Simulation summary

We ran r2SCAN with a full core hole on an O atom (neighbours Zn at 1.97 Å (which has 4 O), Zn at 2.03 Å (4 O), In at 2.14 Å (5 O), In at 2.19 Å (5 O)) in a-InGaZnO (In:Ga:Zn = 5:1:3) (defect-free quenched configuration #3, spectral broadening 1 eV, measured ZnO peak used as the energy calibration standard) (remark: not checked against measurements; a learned potential made the glass) and found that its O K-edge XAS peak cross-section (1st of 3 peaks) is 1.06 Mb, its σ_peak (O K-edge, 2nd of 3 peaks) is 0.71 Mb and its σ_peak (O K-edge XAS, peak 3 of 3) is 0.41 Mb.
When substitutional F on the O site in amorphous Ga-Zn-O (Ga:Zn = 2:1) (at the oxygen site bound to gallium at 1.82 and 1.84 Å and to zinc at 1.95 Å before defect formation) is calculated with DD-PBE0 (remark: a learned potential made the glass; not checked against measurements; one site in one model; includes a lasting rearrangement of the glass), the O-vacancy filling reaction energy vs. ½F2 (q_empty = 0, q_filled = +1, EF at CBM, favorable below zero) is -3.62 eV and the O-vacancy filling reaction energy vs. ½F2 (q_empty = +2, q_filled = +1, EF at CBM, favorable below zero) is -5.80 eV.
When a random distribution of Ru on the Rh sublattice of RhAl (space group Pm-3m) (concentration 24% on the rhodium sublattice, 11.8 per 100 sites overall) is calculated with LDA on PBEsol geometries, the DOS at EF is 0.17 states/(eV atom).
We ran RPBE on rescaled r2SCAN geometries on a substrate-free layer, 1.77 nm thick, parallel to the (110) plane of Cu (space group Fm-3m) (thickness 14 ML, temperature 300 K, current direction [001]) (remark: not checked against measurements) and found that its width-normalized ballistic conductance at ΔEF = -0.2 eV is 21.2 G₀/nm, its width-normalized ballistic conductance at ΔEF = -0.1 eV is 20.9 G₀/nm, its width-normalized ballistic conductance at ΔEF = +0.1 eV is 21.8 G₀/nm and its width-normalized ballistic conductance at ΔEF = +0.2 eV is 22.1 G₀/nm.
When an isolated pair of neutral He and Sc atoms (lowest electronic state found) is calculated with scalar-relativistic r2SCAN, the energy difference ΔE between the second-lowest and lowest electronic configurations found at a separation of 0.05 Å is 0.36 eV, the energy difference ΔE between the second-lowest and lowest electronic configurations found at a separation of 0.07 Å is 0.66 eV, the energy difference ΔE between the second-lowest and lowest electronic configurations found at a separation of 0.125 Å is 0.62 eV, the energy difference ΔE between the second-lowest and lowest electronic configurations found at a separation of 0.15 Å is 0.58 eV, the energy difference ΔE between the second-lowest and lowest electronic configurations found at a separation of 0.6 Å is 0.63 eV and the energy difference ΔE between the second-lowest and lowest electronic configurations found at a separation of 0.7 Å is 0.16 eV.
When the interstitial-interstitial B–N complex in Al (space group Fm-3m) (108-site cell, pair separation 4.38 Å, no common host neighbours, B with 6 and N with 4 Al neighbours) is calculated with RPBE on rescaled r2SCAN geometries (remark: not checked against measurements; takes r2SCAN's k-mesh correction, which is too large for this functional), the binding energy of the complex (positive if association is favoured) is -0.042 eV.
When perovskite BaZrO3 ((001) film at -1% biaxial strain, space group I4/mcm, pseudocubic axes a ≤ b) is calculated with DFT-LDA (remark: the same calculation in r2SCAN+rVV10 missed its lab check; r2SCAN+rVV10 missed a lab check of how strain shifts anatase's soft mode), the soft-mode frequency ωs in the a direction is 123 cm-1, the soft-mode frequency (E ∥ b) is 123 cm-1, the soft-mode frequency ωs in the c direction is 134 cm-1, the relative contribution of the soft mode to the lattice dielectric constant along a is 0.45, the b-axis soft-mode contribution normalized to the b-axis ionic dielectric constant is 0.45 and the relative weight of the soft mode in the phonon part of the permittivity (E ∥ c) is 0.45.
We ran HSE06 hybrid DFT on Pd(Si) in quartz (SiO2) (space group P3221) (net spin moment: 1 μB for charge +1, 2 μB for charge 0) (remark: the spin is unsure; a lower state was found) and found that its configuration coordinate displacement ΔQ for the +1/0 transition is 3.22 amu^½ Å and its largest shift in atomic position between the relaxed +1 and 0 charge states is 0.27 Å.
We ran PBE0-D3(BJ) on r2SCAN+rVV10 geometries on the reaction Si-Si + H2O → Si-OH + H-Si of one molecule with one Si-Si bond in non-crystalline SiOₓ of composition x = 1.5 (Si44O66 cell) (at one 2.41 Å bond picked for a low transition state, with the attacked Si bonded to 2 O and 2 Si, and the leaving Si to 4 Si at angles of 97°, 118° and 121° to the bond) (remark: not checked against measurements; the glass is a bond-switching model) and found that its insertion energy of the intact molecule from the gas phase to a site beside the bond in the empty glass is 0.03 eV.
We ran RPBE on Si(Ti) in C54 TiSi2 (remark: not checked against measurements) and found that its P_min, lowest principal value of the elastic dipole tensor Pij (P > 0 for expansion) is -3.8 eV, its median of the three elastic dipole tensor eigenvalues (positive when the crystal tends to expand) is 1.3 eV and its highest principal component of the elastic dipole tensor, P_max (positive for expansion of the host) is 7.1 eV.
When a Ga atom (neighbours O at 1.83, 1.87 and 1.91 Å; H at 1.54 Å; nearest metal Ga at 3.10 Å; 1.54 Å from the defect) at interstitial H (charge -1; as H on metal; nearest metals Ga at 1.5 Å, Ga at 1.9 Å, Ga at 2.9 Å, Ga at 3.2 Å and Ga at 3.3 Å) in amorphous Ga2O3 is calculated with r2SCAN ΔSCF (remark: not checked against measurements; a learned potential made the glass; usually not the lowest form at this charge; without the cell's charged background, about 0.2 eV higher per unit of positive charge), the Ga 2p binding energy relative to the average for gallium in the defect-free film is -0.16 eV.
We ran DD-PBE0 on a peroxide defect formed by hole self-trapping (charge state +2) in amorphous In-Ga-Zn-O (In:Ga:Zn = 3:1:1) (within a few angstroms of one oxygen site at the valence band top, originally bonded to zinc at 1.88 and 1.97 Å and indium at 2.09 Å, Fermi level at the conduction band bottom, relative to the film without the defect) (remark: a learned potential made the glass; not checked against measurements, and a related check on crystals missed; one site in one model) and found that its charged-state formation energy (q = +2) is 3.89 eV.
When an O atom (bonded to 3 In and 1 Ga; 3.94 Å from the defect) at an O vacancy holding one H (charge +1; as H on metal; the missing O was bonded to 3 In and 1 Ga; nearest metals Ga at 2.1 Å, In at 2.2 Å, In at 2.3 Å, In at 2.6 Å and Zn at 3.6 Å) in a-InGaZnO (In:Ga:Zn = 3:2:1) is calculated with r2SCAN meta-GGA (remark: not checked against measurements; a learned potential made the glass; without the cell's charged background, about 0.2 eV higher per unit of positive charge; with the core hole its sign may differ), the initial-state O 1s core-level binding energy shift relative to the O average in the defect-free film is 0.35 eV and the initial-state chemical shift of the O 1s XPS binding energy from the same atom's defect-free value is 0.15 eV.
We ran optB88-vdW//rev-vdW-DF2 on the MoSi2(211) surface (space group I4/mmm) (outer planes as cut: Si/Mo/Si/Si at depths of 0.0/0.5/0.9/1.4 Å, axes: 3.2 × 3.2 × 7.9 Å) (remark: not checked against measurements) and found that its surface energy per unit area is 2.31 J m-2.
We ran transition-state theory on r2SCAN+rVV10 on the reaction [C2H3O2]* + HfCl4 → Cl* + [C2H3O2]HfCl3* at a full inhibitor layer of acetic acid (bound by AcOH + OH* → C2H3O2* + H2O; 5.4 per nm²) on amorphous Al2O3 with 7.2 OH per nm² (1.11 nm² cell, gas at 10 Pa) (remark: not checked against measurements; one patch of a glass that a learned potential made; the product can fall back, so it assumes a further step that takes 1 s; the reference layer relaxed to a lower form; the slab has a lower form; with estimated vibrations) and found that its log10 of the net turnover frequency in s⁻¹ at 150 °C, neglecting competing reactions is -24.6, its log10 of the net turnover frequency in s⁻¹ at 250 °C, neglecting competing reactions is -19.9 and its log10 of the net turnover frequency in s⁻¹ at 350 °C, neglecting competing reactions is -17.1.
We ran HSE06 ΔSCF on r2SCAN geometries on an O atom (of a hydroxyl; neighbours In at 2.12 Å (which has 6 O), In at 2.13 Å (6 O); H at 0.963 Å; 0.96 Å from the defect) at interstitial H (charge +1; as a hydroxyl; nearest metals In at 2.6 Å, In at 2.7 Å, Ga at 3.0 Å, Ga at 3.0 Å and Zn at 3.4 Å) in amorphous InGaZnO4 (remark: a learned potential made the glass; without the cell's charged background, about 0.2 eV higher per unit of positive charge) and found that its O 1s binding energy relative to the average for oxygen in the defect-free film is 0.74 eV.
When the Na + Sn system (two neutral atoms in free space) (lowest-energy spin-unrestricted solution found) is calculated with scalar-relativistic r2SCAN, the N↑ − N↓ at 0.25 Å separation is 1, the N↑ − N↓ at 0.3 Å separation is 1, the N↑ − N↓ at 0.35 Å separation is 1, the N↑ − N↓ at 0.4 Å separation is 1, the N↑ − N↓ at 0.45 Å separation is 1 and the N↑ − N↓ at 0.5 Å separation is 1.
When one impact of a neutral 6.8 eV Xe atom on clean (111) surface of platinum (impact at 45° to the surface normal on a slab at 0 K, incoming line at perpendicular distances of 0.88 and 1.29 Å from two uppermost Pt atoms, depth positive below the highest host atom and negative above) is calculated with r2SCAN molecular dynamics (remark: one trajectory, not a mean), the projectile depth at 119.5 fs is -1.86 Å, the projectile depth at 143 fs is -1.96 Å, the projectile depth at 202.8 fs is -2.79 Å, the projectile depth at 232.1 fs is -3.25 Å, the projectile depth at 261.4 fs is -3.70 Å and the projectile depth at 320.4 fs is -4.60 Å.
When one additional H atom incorporated in an amorphous Ru50Ta50 matrix (ensemble average over cells, no zero-point contribution) is calculated with PBEsol on rescaled r2SCAN geometries (remark: the same calculation in r2SCAN missed its lab check on diffusion barriers; for H in metallic glasses such barriers are mostly above the measured ones; a learned potential made the glass), the permeability activation energy EΦ per atom referenced to H2(g) is 0.09 eV and the diffusion activation energy is 0.55 eV.
We ran PBEsol on r2SCAN geometries on F_Te at the (111) CTB in ZnTe (space group F-43m) (rotation-type twin, total supercell charge +1) (remark: not checked against measurements) and found that its dopant segregation energy at the site closest to the fault plane, taken from the side of the polar fault with the lower dopant energy, negative values meaning segregation is favored is -0.015 eV.
When 5-atom Ti nanocluster on adsorbate-free beta-Mo2N(001) (most stable flat-lying geometry) is calculated with DFT (PBEsol), the r_min(Ti-Ti) within the cluster is 2.73 Å, the shortest bond length to surface N is 1.90 Å, the total Bader charge of the cluster is 3.23 e, the net spin magnetization of the cluster by Hirshfeld partitioning is 0.0 μ_B and the cluster–substrate binding energy excluding the relaxation of the detached cluster (positive = bound) is 17.96 eV.
We ran DFT (PBEsol) on wurtzite GaN with Ca on 25% of the cation sites and Hf on 25% of the cation sites (stress-free, one quasi-random Ga24Ca12Hf12N48 cell) (remark: not checked against measurements) and found that its thickness coupling coefficient kt² is 15.7 %.
We ran r2SCAN+rVV10 on the reaction B-N + NH3 → B-NH2 + H-N of one molecule with one B-N bond in H-containing amorphous SiBCN (8 at.% H, simulated as Si28B24N54C8H10) (at one 1.48 Å bond picked for a low transition state, with the attacked B bonded to 2 N and 1 C, and the leaving N to 2 B and 1 Si at angles of 102° and 112° to the bond, with the molecule beside it, before it reacts) (remark: the glass is a bond-switching model) and found that its Bader charge on the attacked B atom is 2.19 e, its net atomic charge of the leaving N from Bader analysis is -2.26 e, its QTAIM charge of the molecule's N atom is -1.36 e and its Bader charge of the transferred hydrogen is 0.46 e.
When gaseous HfCp2Me (name: bis(cyclopentadienyl)(methyl)hafnium) is calculated with binary-encounter-Bethe (BEB) theory on Hartree-Fock orbitals with an ωB97M-V threshold (remark: not checked against measurements; Hartree-Fock's electronic state may differ from DFT's), the total electron-impact ionization cross section Q_ion(50 eV) is 28.5 Å², the total electron-impact ionization cross section Q_ion(70 eV) is 29.7 Å², the total electron-impact ionization cross section Q_ion(100 eV) is 28.6 Å², the total electron-impact ionization cross section Q_ion(200 eV) is 22.4 Å², the total electron-impact ionization cross section Q_ion(500 eV) is 13.0 Å² and the total electron-impact ionization cross section Q_ion(1000 eV) is 7.89 Å².